Computed values

Ir₇Sc₄Si₆ (Im3̄m, no. 229), r2SCAN structure
functional: hybrid DFT (HSE06)
ballistic conductance per unit area across the (001) plane: 0.283 ×10¹⁵ S/m²
ballistic conductance per unit area across the (110) plane: 0.298 ×10¹⁵ S/m²
ballistic conductance per unit area across the (111) plane: 0.301 ×10¹⁵ S/m²

amorphous ZrO2 on amorphous Al2O3, O vacancy (charge +1; spin moment 1 μB; 3.1 Å into the amorphous ZrO2 from the interface; nearest its centre are Zr at 2.4 Å, Zr at 2.4 Å and O at 2.5 Å) in a stack
functional: PBEsol on HSE06 geometries
remark: atoms' shifts narrowly missed their lab check; one small model of the interface; includes a wider rearrangement of the stack
defect-induced initial-state ΔEB(O 1s) for one atom at a distance of 3.0 Å from the defect center: 0.05 eV
defect-induced initial-state ΔEB(O 1s) for one atom at a distance of 3.2 Å from the defect center: -0.02 eV
average initial-state O 1s BE shift due to the defect for the 2 atoms in the lower-valued of 2 groups 3.3 Å from its center: 0.03 eV
defect-induced initial-state O 1s binding-energy shift for one atom 3.3 Å from the defect center (higher-valued of 2 site types at that distance): 0.16 eV
initial-state O 1s core-level shift (CLS) in binding energy due to the defect for a single atom at 3.6 Å from its centre (lower in value of 2 inequivalent sites there): -0.03 eV
defect-induced initial-state O 1s binding-energy shift for one atom 3.6 Å from the defect center (higher-valued of 2 site types at that distance): 0.13 eV

an adlayer of acac on Rh(211), 1.07 nm² cell, acac: acetylacetonate
functional: optB88-vdW//rev-vdW-DF2
remark: not checked against measurements
average formation energy ΔE_form per adsorbed species at 0.9 adsorbates/nm², with gaseous CH₄, H₂O and H₂ as references: 3.45 eV
average formation energy ΔE_form per adsorbed species at 1.9 adsorbates/nm², with gaseous CH₄, H₂O and H₂ as references: 3.50 eV
average formation energy ΔE_form per adsorbed species at 2.8 adsorbates/nm², with gaseous CH₄, H₂O and H₂ as references: 3.67 eV
average formation energy ΔE_form per adsorbed species at 3.7 adsorbates/nm², with gaseous CH₄, H₂O and H₂ as references: 4.22 eV
average formation energy ΔE_form per adsorbed species at 4.7 adsorbates/nm², with gaseous CH₄, H₂O and H₂ as references: 4.54 eV

gaseous Hf(SH)2, name: bis(sulfanyl)hafnium
functional: binary-encounter-Bethe (BEB) theory on Hartree-Fock orbitals with an ωB97M-V threshold
remark: not checked against measurements; Hartree-Fock's electronic state may differ from DFT's
peak total electron-impact ionisation cross-section: 13.2 Å²
electron impact energy at maximum σ_ion: 58 eV